Calculated properties

[r²SCAN+rVV10] di-sec-butylamine adsorbed on bare Cu(111), associative (non-dissociative) adsorption at 0.67 nm⁻²: shortest N-Cu bond length between adsorbate and surface = 2.18 angstrom, largest Δd(C-N) on adsorption = 0.036 angstrom, largest change in C-C bond length on adsorption = -0.014 angstrom, largest Δd(C-H) on adsorption = 0.011 angstrom